Simulation summary

Within r2SCAN, Pt5Zn (space group P4/mmm) is found to have a mean atomic volume of 14.9 Å³/atom.

Ta2AgPd3Cu2 (space group I4/mmm) was studied in r2SCAN, where its mean atomic volume equals 15.0 Å³/atom.

MoW3Pt4 (space group Fmm2) was studied in vdW-DF2, where its mean atomic volume equals 16.8 Å³/atom.

Hf4C2AsSe (space group P-6m2) was studied in r2SCAN, where its mean atomic volume equals 15.8 Å³/atom.